First-principles data

Q: What does DFT (r2SCAN) give for rhombohedral Al4HgAs4Se (space group R3m)?
A: The mean electron mass is 0.13 electron masses.